First-principles data

Crystal & Space group & System & observed & Method & Remark & Result \\
\hline
orthorhombic Fe$_{2}$Pd$_{3}$Pt$_{2}$Ni & Amm2 & - & - & PBEsol+DMFT & - & calculated band gap E$_{g}$ 0.00 eV \\
tetragonal La$_{2}$MnFe$_{3}$As$_{4}$ & P-4m2 & - & - & SevenNet-0 (machine-learned potential) & not the ground state & formation enthalpy -0.63 eV/atom \\
Ba2TaO4 & I4/mmm & +1.6% uniaxial strain along [001] & - & DFT-PBEsol & - & volume 15.8 Å³/atom \\
hexagonal Hg$_{3}$S$_{2}$Se & P6$_{3}$mc & biaxial ε$_{∥}$ = +2%, (0001) plane & - & DFT (LDA) & - & calculated band gap E$_{g}$ 0.00 eV \\
BeSe & P63/mmc & at 4 GPa & BeSe (zincblende, F-43m) at ambient pressure: smallest direct gap = 5.5 eV (direct gap at zone centre) & DFT-HSE06 & - & calculated minimum direct energy gap 3.363 eV; hole eff. mass (directional harmonic avg.) 0.376 mₑ \\
tetragonal NpRh$_{2}$Ge$_{2}$ & I4/mmm & - & - & rVV10 & - & mean density of states in a window of roughly ±0.2 eV centred on E$_{F}$ 1.158 states/eV per atom; degree of spin polarisation around E$_{F}$ 58.84 %; largest on-site spin moment 3.792 μ_B \\
rhombohedral RaSnH$_{6}$ & R-3 & - & - & DFT-PBEsol & - & compression modulus 31 GPa \\
orthorhombic Mo$_{5}$Ag$_{3}$ & Cmm2 & - & - & EAM (force field) & - & lowest q = 0 optical phonon frequency ν$_{opt}$ (minus sign if imaginary) 11.69 1/cm \\
orthorhombic CdHg$_{4}$S$_{3}$Te$_{2}$ & Imm2 & - & - & DFT-PBEsol & - & G$_{VRH}$ 13.23 GPa; Young's modulus (Voigt–Reuss–Hill average) 36.54 GPa; ν$_{H}$ 0.381; longitudinal sound speed in the polycrystalline material 3.075 km/s; speed of sound (shear waves, polycrystal) 1.347 km/s; Debye temperature derived from elastic moduli 147.7 K \\
trigonal Mo$_{3}$VSe$_{3}$Te$_{5}$ & P3m1 & pressurized to 3 GPa & - & rev-vdW-DF2 & - & volume 22.0 Å³/atom \\
monoclinic BiTaTe$_{4}$ & C2/m & - & - & DFT (LDA) & - & volume 30.1 Å³/atom \\
rhombohedral Na$_{2}$PdBr$_{6}$ & R-3 & - & - & rev-vdW-DF2 & - & compression modulus 17 GPa \\
cubic VAu$_{3}$ & Pm-3m & lattice fixed to that of VRh$_{3}$ & - & vdW-DF-C09 & - & compression modulus 471 GPa \\
IrHgO4 & P2/m & - & - & DFT-HSE06 & doubtful: the run may have ended in a false, metastable or unconverged electronic or spin state & calculated band gap E$_{g}$ 0.00 eV \\
cubic LiZrPdTl & P-43m & - & - & AM05 & doubtful: it includes the strain energy of another functional's geometry & formation enthalpy -0.34 eV/atom \\
rhombohedral MoRu & R-3m & - & - & N12 & - & mean density of states in a window of roughly ±0.2 eV centred on E$_{F}$ 1.052 states/eV per atom; average band velocity magnitude at E$_{F}$ 5.383 10⁵ m/s \\
BaSrGa4O8 & P1 & - & - & MACE-MPA-0 (machine-learned potential) & - & lowest q = 0 optical phonon frequency ν$_{opt}$ (minus sign if imaginary) 45.14 1/cm \\
D0a NbNi$_{3}$ & - & [010], [100] shear strain component = +0.75% & - & DFT-r2SCAN & - & mean density of states in a window of roughly ±0.2 eV centred on E$_{F}$ 0.621 states/eV per atom; elastic strain energy 0.131 meV/atom; τ 0.447 GPa \\
monoclinic C$_{18}$H$_{8}$N$_{4}$O$_{2}$ & C2/m & +2% uniaxial strain parallel to [100] & - & r2SCAN+D3(BJ) & - & maximum first-shell bond length around nitrogen 1.359 angstrom; mean transverse normal strain -0.721 % \\
triclinic InAsS$_{3}$Se & P1 & - & - & DFT (LDA) & - & calculated band gap E$_{g}$ 1.48 eV \\
orthorhombic WCo$_{5}$PtAl & Amm2 & - & - & DFT (LDA) & - & magnetic moment 0.22 μB/atom \\
orthorhombic Mg$_{2}$In$_{4}$AlZnSn$_{4}$ & I222 & - & - & DFT-PBEsol & - & volume 24.3 Å³/atom \\
cubic Co$_{2}$NiAl & Fm-3m & -1.6% uniaxial strain parallel to [111] & - & MEAM (force field) & - & volume 11.1 Å³/atom \\
tetragonal MnFeIr$_{2}$Co$_{2}$In$_{2}$ & P-4m2 & ordered P-4m2 structure with 33% unlike-atom pairs & - & DFT-PBEsol & - & volume 14.1 Å³/atom \\
KAlO2 & Pbca & +1.6% biaxial strain in the (001) plane & unstrained KAlO2 (Pbca): refractive index = 1.603 (at 589 nm) & DFT-PBEsol & - & ε$_{∞}$ (isotropic average) 2.755; polarization-averaged long-wavelength refractive index 1.660 \\
tetragonal Pd$_{9}$Ni$_{2}$Au & P4/mmm & - & - & EAM (force field) & - & compression modulus 183 GPa \\
Mn3CuPtNi7 & Pmmm & - & - & DFT-PBEsol & - & lowest q = 0 optical phonon frequency ν$_{opt}$ (minus sign if imaginary) 94.89 1/cm \\
Ni4ZnGaN2 & P-6m2 & - & - & DFT-HSE06 & - & mean density of states in a window of roughly ±0.2 eV centred on E$_{F}$ 0.430 states/eV per atom \\
tetragonal BaCoSn$_{3}$ & I4mm & - & - & DFT-r2SCAN & - & mean density of states in a window of roughly ±0.2 eV centred on E$_{F}$ 0.492 states/eV per atom \\
orthorhombic RhAg$_{3}$Cu$_{4}$ & Pmm2 & - & - & PET-OMat-S (machine-learned potential) & - & compression modulus 125 GPa \\
Ga2Al3P5 & Cm & -0.75% uniaxial strain along [100] & - & DFT-HSE06 & - & calculated minimum direct energy gap 2.842 eV; median of the optical transition energies 5.548 eV \\
rhombohedral Hf$_{3}$Ru$_{4}$Sb & R-3m & - & - & BEEF-vdW & - & mean density of states in a window of roughly ±0.2 eV centred on E$_{F}$ 0.860 states/eV per atom \\